First-principles data

Within r²SCAN+rVV10, tetragonal P42/nmc HfO2 with Sr substituting 3.12% of the cation sites and charge-compensating vacancies on 1.56% of the O sites (clamped to the polar phase's (111) plane at +3% biaxial strain, in its own lowest orientation, one quasi-random Hf31SrO63 cell) (remark: not checked against measurements; the tetragonal cell is distorted, and is tetragonal only on average) is found to have a mean optical permittivity of 4.65.
Within RPBE//rev-vdW-DF2, the reaction Rh(C2H4)2(acac)(g) + 9/4 HCHO(g) → Rh(s) + 7/2 C2H4(g) + 17/4 CO(g) + 11/4 H2(g) (acac: acetylacetonate) (remark: this method missed its lab check, putting depositions too far uphill) is found to have an electronic reaction energy of 3.44 eV, a reaction free energy with each gas at 1 bar (200 °C) of -2.44 eV, a reaction free energy with each gas at 1 bar (300 °C) of -3.49 eV and a reaction free energy with each gas at 1 bar (400 °C) of -4.53 eV.
An O atom (bonded to 2 Si at 1.63 to 1.64 Å with an angle of 124°; 1.7 Å into the amorphous SiO2 from the SiO2/HfO2 interface nearest the channel's lower face) in a stack of HfO2/SiO2 (IL)/Si(001) was studied in PBEsol ΔSCF on HSE06 geometries (remark: atoms' shifts narrowly missed their lab check; one small model of the interface), where its core-level O 1s binding-energy shift (relative to the mean line inside the amorphous SiO2 on the channel's upper face) equals 0.26 eV, its initial-state part of the O 1s shift (relative to the mean line inside the amorphous SiO2 on the channel's upper face) equals 0.35 eV and its final-state (screening) part of the O 1s shift (relative to the mean line inside the amorphous SiO2 on the channel's upper face) equals -0.09 eV.
*Al(CH3)I → *Al(CH3) + *I on theta-CuAl2(001) (Al-terminated) was studied in rev-vdW-DF2 (remark: this method missed its lab check), where its activation barrier from the adsorbed reactant equals 0.30 eV.
Within rev-vdW-DF2//r²SCAN+rVV10, ZrCl4 adsorbed on bare Ge(100), with buckled dimers (p(2×2)) (coverage 0.78 per nm², intact) (remark: the same calculation in r2SCAN+rVV10 missed its lab check) is found to have an adsorption energy (negative if bound) of -0.99 eV.
An O atom (neighbours Zn at 1.87 Å (which has 3 O), Zn at 1.98 Å (4 O), Zn at 2.08 Å (4 O), In at 2.20 Å (3 O); 2.55 Å from the defect) at an O vacancy (charge 0; the missing O was bonded to 3 In and 1 Zn; nearest metals In at 1.5 Å, In at 2.0 Å, Zn at 2.8 Å, In at 2.8 Å and In at 3.3 Å) in low-density amorphous structure of InGaZnO4 at 5.24 grams per cubic centimetre (1 eV broadening, energy scale calibrated to ZnO's measured peak) was studied in r²SCAN with half a core hole (remark: not checked against measurements; a learned potential made the glass), where its peak cross-section of the O K-edge absorption (1st of 5 peaks) equals 0.89 Mb, its peak cross-section of the O K-edge absorption (2nd of 5 peaks) equals 1.05 Mb, its peak cross-section of the O K-edge absorption (3rd of 5 peaks) equals 0.91 Mb, its peak cross-section of the O K-edge absorption (4th of 5 peaks) equals 0.71 Mb and its peak cross-section of the O K-edge absorption (5th of 5 peaks) equals 0.49 Mb.
Within HSE06 on r²SCAN geometries, an In atom (bonded to 5 O; to 6 O without the defect; 2.38 Å from the defect) at an O vacancy (charge +2; the missing O was bonded to 4 In; nearest metals In at 2.4 Å, In at 2.6 Å, In at 2.6 Å, In at 2.7 Å and Ga at 3.8 Å) in a-In–Ga–Zn–O with cation ratio In:Ga:Zn = 3:2:1 (remark: such values missed their lab check, which had only other elements; a learned potential made the glass) is found to have a quadrupole coupling C_Q of ¹¹⁵In of 265 MHz.
The reaction Al-O + H2O → Al-OH + H-O of one molecule with one Al-O bond in amorphous Al2O3 network (at one 1.78 Å bond picked as typical, with the attacked Al bonded to 5 O, and the leaving O to 3 Al at angles of 129° and 136° to the bond, in the product) was studied in r²SCAN+rVV10 (remark: a learned potential made the glass; other bonds change too; the attacked bond doesn't fully break), where its distance from the attacked Al to the leaving O equals 1.92 Å, its distance from the attacked Al to the molecule's O equals 1.82 Å, its distance from the molecule's O to the transferred H equals 3.24 Å and its distance from the leaving O to the transferred H equals 1.04 Å.
Within PBEsol ΔSCF on r²SCAN+rVV10 geometries, a C atom (in C12H29HfN3; bonded to 2 H, N and C; one of 5 alike) of the adsorbed product of the step O-Hf(NEt2)3* + H → O-Hf(NEt2)2(NEtCHMe)* + H2 (earlier: Hf(NEt2)4 binds at O-H and loses NEt2 as HNEt2) on α-cristobalite SiO2(101) with 4.9 Q³ silanols/nm² (coverage 0.61 per nm²) (remark: its lab check passed, but had no case like this; the product may have lower forms) is found to have a core-level C 1s binding energy (from the vacuum level of the adsorbate-free surface, calibrated to one measured line) of 290.75 eV.
Within ωB97M-V/SMD//B3LYP-D4, the Si-O bond-breaking step in wet etching of Hf silicate by aqueous HF2⁻ (cluster model Si(OH)3-OHf(OH)3) (3 further explicit waters, etchant at 1 mol/L, associative path) (remark: this method missed its lab check; the metal has fewer neighbors than in many solids, so may react far more easily than its film; the metal may hold too few waters; forms with a further bridge, which can be much lower, were left out) is found to have a gas-phase electronic part of the Gibbs energy barrier at 25 °C of 66.6 kJ/mol, a continuum solvation part of the Gibbs energy barrier at 25 °C of -4.4 kJ/mol, a zero-point part of the Gibbs energy barrier at 25 °C of -10.0 kJ/mol, a thermal enthalpy part of the Gibbs energy barrier at 25 °C of 1.1 kJ/mol and an entropic (-TΔS) part of the Gibbs energy barrier at 25 °C of -1.9 kJ/mol.
trifluoroacetylacetone (enol) adsorbed on bare W(110) (coverage 0.88 per nm², intact) was studied in vdW-DF2, where its shortest bond from adsorbate O to surface W equals 2.03 Å.
nitrogen vacancy near the interface of silicon (001) with Si3N4 (0.2 Å into the amorphous Si3N4 from interface 2, at a site bonded to 3 Si) was studied in r2SCAN (remark: one site in one model; one charge is only metastable; a nearby site is lower; a lower state of another sort isn't counted; the same calculation in HSE06 missed its lab check), where its transition level above valence band of Si (+3/+1) equals -0.22 eV and its transition level above valence band of Si (+2/+1) equals -0.27 eV.